First-principles data

| Crystal | Space group | Theory | Remark | ΔE_f [eV atom⁻¹] |
|---|---|---|---|---|
| In4BiSb3O8 | R-3m | HSE | doubtful: it includes the strain energy of another functional's geometry | -1.15 |